DFT results

compound; space group; case; theory; remark; volume per atom [Å³ per atom]
trigonal Sn₃Pb₂Si₃ (tin lead silicide); P3m1; under biaxial strain of +1% in the (101̄0) plane; PBEsol+D3(BJ); doubtful: the k-mesh, or the interpolation on it, may be too coarse; 29.9
orthorhombic Rb₃InP₂ (rubidium indium phosphide); Ibam; -; r2SCAN+D4+SOC; -; 34.2